First-principles data

At the DFT-r2SCAN level, Zr8Cu (I4/mmm) shows an E_f of 0.07 eV/atom.

At the DFT-r2SCAN level, orthorhombic CsNa2H2F (Immm) shows an E_f of -1.14 eV/atom.

At the optB86b-vdW level, tetragonal Ti4Cr3N7 (I4mm) (remark: not the ground state; doubtful: it includes the strain energy of another functional's geometry) shows an E_f of -1.35 eV/atom.

At the SOGGA level, tetragonal MnFe2CoNi2 (P4/mmm) (remark: doubtful: it includes the strain energy of another functional's geometry) shows an E_f of 0.03 eV/atom.